* Na3VO4 [I-42m]: DFT-r2SCAN a-axis lattice thermal conductivity at 300 K (r2SCAN, phonon BTE) 5.25 W/(m K), BTE-calculated b-direction phonon thermal conductivity κph at 300 K in r2SCAN 5.25 W/(m K), κL along c at 300 K (r2SCAN-BTE) 4.88 W/(m K), phonon mean-free-path at a normalised accumulated thermal conductivity of 0.5 at 300 K (Peierls–Boltzmann equation, r²SCAN) 17.7 nm, κL (avg., isotopically pure, 300 K, r2SCAN-BTE) 5.13 W/(m K), four-phonon scattering rate of heat-carrying phonons normalized to their total rate at 300 K (Boltzmann equation, r2SCAN functional) 16.0 %
* alpha-GeSe [Pnma], temperature: 600, bands: hse06, carriers: holes, doping: 19: AMSET without the carriers' screening of phonons (r2SCAN's bands fitted to HSE06's, with spin-orbit coupling) AMSET hole drift mobility at T = 600 K 58 cm2/V·s, hole mobility μh at 600 K along the second-highest-mobility axis (AMSET) 74 cm2/V·s, polar optical phonon (POP) fraction of intrinsic hole scattering at 600 K 93 %, Fröhlich scattering rate for holes in the pristine material at 600 K 72.1 per ps, AMSET carrier mobility at a p-type doping level of 10¹⁹ cm⁻³ and T = 600 K 50 cm2/V·s, σ (p = 10¹⁹ cm⁻³, 600 K, AMSET) 81 S/cm
* orthorhombic Cu2GeTe2S [Cmc21, no. 36]: DFT-HSE06 calculated VBM–CBM gap 0.48 eV
* orthorhombic LuPt5 [Cmmm, no. 65]: anisotropic Eliashberg theory in r2SCAN superconducting transition temperature from anisotropic Eliashberg theory with the r2SCAN functional 0.9 K
* MoRu8 [I4/mmm]: DFT-r2SCAN ρph(300 K) along the best-conducting direction (r2SCAN, SOC-corrected where applicable) 24.65 μΩ-cm
* YIr3 [R-3m], (01-15) surface: DFT-r2SCAN specific surface energy 2.20 J m⁻²
* apatite-type Sr5V3O12Cl: DFT-r2SCAN rigidity modulus 32 GPa, Young's modulus E 83 GPa
* orthorhombic TaVP [Pnma, no. 62]: DFT-r2SCAN net magnetization 0.00 Bohr magnetons per atom
* tetragonal Ga4SnSb2Se [I-42m, no. 121]: G0W0@r2SCAN (with r2SCAN's spin-orbit coupling added) calculated lowest direct energy gap at the G0W0 level including spin–orbit interaction 0.49 eV, calculated G0W0+SOC direct–fundamental gap difference 0.00 eV
* Sr3YIr8 [P-4m2]: DFT-r2SCAN ratio of the two largest principal plasma energies (smaller/larger) 1, solar-weighted absorptance of a planar surface 33 %, light transmittance τv of a layer of thickness 10 nm under daylight illumination 16 %, −ε′/ε″ (633 nm) 0.47, optical reflectance for 633 nm light 70 %, reflectance contrast between polarisations at 633 nm 1 points
* cubic In3Al5O12 [Ia-3d, no. 230]: DFT-r2SCAN rigidity modulus 95 GPa, Young's modulus E 243 GPa
* Zn5Se4S [I-4]: time-dependent r2SCAN position of the main maximum of −Im(1/ε) in TD-DFT 16.7 eV